Computed values

1. cubic KCl₃ [Pa3̄]: r2SCAN+rVV10 ρ 2.15 g/cm3, energy of cohesion 2.48 eV/atom
2. Na-doped SnSe (10^17.5 cm⁻³) grown at 400 °C with an anion share of 1: VASP (PBEsol with hybrid band edges) (remark: in holes, at the solubility limit) log₁₀ of the upper limit on doping in cm⁻³ 19.78
3. cubic Rh₂LuSb [Fm3̄m]: r2SCAN volume 17.5 Å^3/atom
4. orthorhombic InNi₅Ca₃ [Imma]: r2SCAN ρ 5.86 g/cm3, E_hull (compound itself excluded from the hull) 57 meV/atom, energy of cohesion 3.71 eV/atom, density of states at the Fermi level 0.45 per eV per atom
5. rhombohedral MgCsH₃ [R3̄m]: r2SCAN formation enthalpy -0.34 eV/atom
6. hexagonal Al₁₀Ho₃RbC₁₀ [P6₃/mmc]: r2SCAN volume 13.1 Å^3/atom
7. orthorhombic BeZnO₂ [Pna2₁]: HSE06 calculated E_gap 4.82 eV
8. orthorhombic NiLiN [Pmma]: r2SCAN+rVV10 maximum local moment m_max 0.55 μB, magnetic polarization J 0.00 T, unsigned degree of spin polarisation at E_F 0.0 %, energy by which FM order is favored over the best competing order -8.4 meV per magnetic atom
9. NaMgScBr6 [Fdd2], ion: Na, by: interstitial: the learned potential PET-MAD (on structures that it relaxed and DFT didn't) ML-potential diffusion barrier for interstitial Na 0.49 eV, MLFF-predicted migration energy E_m for 3D diffusion of Na_i 0.76 eV
10. dimerized surface of H₂N–Si–Si–H units strained by −0.5%: Quantum ESPRESSO (PBE, equivalent core) Si 2p core-level shift of the left atom 0.71 eV, 2p core-level shift (CLS) of the right-hand silicon atom 0.27 eV
11. tetragonal CdHg₂F₆ [I4/mmm]: DD-r2SCANH with spin-orbit coupling calculated E_gap 4.95 eV
12. rhombohedral HfCdO₃ [R3c]: r2SCAN ρ 8.82 g/cm3, E_hull (compound itself excluded from the hull) 19 meV/atom, energy of cohesion 5.96 eV/atom